First-principles data

[r²SCAN] InGaZnO4 (amorphous, low density, 5.24 g/cm³), Zn atom (bonded to 4 O; 3.23 Å from the defect) at interstitial H (charge -1; as a hydroxyl; nearest metals Zn at 2.4 Å, Ga at 2.6 Å, In at 2.6 Å, In at 2.7 Å and Ga at 2.9 Å) (remark: such values missed their lab check; a learned potential made the glass; metals trap two of the electrons, and in HSE06 such forms are almost never as stable as charge +1): ⁶⁷Zn quadrupolar coupling constant C_Q = -12.9 MHz, ηQ = 0.78
[r2SCAN with semicore states] a-In–Ga–Zn–O with cation ratio In:Ga:Zn = 3:1:2, Zn atom (bonded to 4 O at 1.92 to 2.00 Å), quenched structure 2, no defects (remark: such values missed their lab check; a learned potential made the glass): ⁶⁷Zn quadrupolar coupling constant C_Q = 10.3 MHz
[r²SCAN] amorphous In-Ga-Zn oxide (In:Ga:Zn = 5:1:3), Zn atom (with a share of the trapped electrons; neighbours O at 1.95, 1.98 and 2.11 Å; nearest metal Ga at 2.38 Å; 1.71 Å from the defect) at an O vacancy (charge 0; the missing O was bonded to 2 In, 1 Ga and 1 Zn; nearest metals Ga at 1.7 Å, Zn at 1.7 Å, In at 2.5 Å, In at 3.0 Å and Ga at 3.5 Å) (remark: such values missed their lab check; a learned potential made the glass): ⁶⁷Zn quadrupolar coupling constant C_Q = 19.7 MHz, ηQ = 0.38
[LAK on r2SCAN geometries] amorphous In-Ga-Zn oxide (In:Ga:Zn = 2:1:3), Zn atom (bonded to 4 O; 3.72 Å from the defect) at an O vacancy holding one H (charge +1; as H on metal; the missing O was bonded to 2 In and 2 Zn; nearest metals In at 1.9 Å, Zn at 1.9 Å, In at 2.4 Å, Zn at 2.4 Å and Zn at 3.7 Å) (remark: such values missed their lab check; a learned potential made the glass): ⁶⁷Zn quadrupolar coupling constant C_Q = 20.4 MHz